formula & system & method & remark & result \\
\hline
amorphous gallium-zinc oxide (2:1 Ga:Zn) & Ga atom (bonded to 5 O at 1.81 to 2.08 Å), defect-free, quenched sample 4 & r2SCAN with semicore states & such values missed their lab check; a learned potential made the glass & ⁷¹Ga quadrupolar coupling constant C_Q -21.0 MHz \\
amorphous indium-gallium oxide (1:5 In:Ga) & Ga atom (bonded to 5 O; 3.30 Å from the defect) at an O vacancy (charge +2; the missing O was bonded to 3 Ga; nearest metals Ga at 1.8 Å, Ga at 1.9 Å, Ga at 3.3 Å, Ga at 3.5 Å and Ga at 3.6 Å) & HSE06 on r2SCAN geometries & such values missed their lab check; a learned potential made the glass; includes a lasting rearrangement of the glass; the sign means little, as η is near 1 & ⁷¹Ga quadrupolar coupling constant C_Q 12.3 MHz \\
amorphous gallium-zinc oxide (5:1 Ga:Zn) & Ga atom (neighbours O at 1.79, 1.79, 1.88 and 1.95 Å; nearest metal Ga at 2.62 Å; 2.44 Å from the defect) at an O vacancy (charge +2; the missing O was bonded to 2 Ga and 1 Zn; nearest metals Zn at 2.1 Å, Ga at 2.4 Å, Ga at 2.6 Å, Ga at 2.9 Å and Ga at 3.2 Å) & HSE06 on r2SCAN geometries & such values missed their lab check; a learned potential made the glass & ⁷¹Ga quadrupolar coupling constant C_Q 32.3 MHz; EFG asymmetry parameter η 0.51 \\
amorphous indium-gallium oxide (1:2 In:Ga) & Ga atom (bonded to 5 O; 3.61 Å from the defect) at an O vacancy holding two H (charge 0; as two H on metals; the missing O was bonded to 2 In and 1 Ga; nearest metals Ga at 1.9 Å, Ga at 2.7 Å, In at 2.9 Å, Ga at 3.2 Å and In at 3.3 Å) & LAK on r2SCAN geometries & such values missed their lab check; a learned potential made the glass & ⁷¹Ga quadrupolar coupling constant C_Q 23.1 MHz \\
amorphous 1:4:1 indium-gallium-zinc oxide & Ga atom (bonded to 5 O; to 6 O without the defect; 3.25 Å from the defect) at an O vacancy holding one H (charge -1; as H on metal; the missing O was bonded to 1 In, 2 Ga and 1 Zn; nearest metals Zn at 2.1 Å, In at 2.2 Å, Ga at 2.2 Å, Ga at 2.8 Å and Zn at 3.1 Å) & r²SCAN & such values missed their lab check; a learned potential made the glass; it may ionize in a larger cell; metals trap two of the electrons, and in HSE06 such forms are almost never as stable as charge +1 & ⁷¹Ga quadrupolar coupling constant C_Q 17.4 MHz; EFG asymmetry parameter η 0.68 \\
amorphous Ga$_2$O$_3$ & Ga atom (bonded to 5 O at 1.90 to 1.96 Å), defect-free, quenched sample 8 & LAK on r2SCAN geometries & such values missed their lab check; a learned potential made the glass & ⁷¹Ga quadrupolar coupling constant C_Q 28.3 MHz \\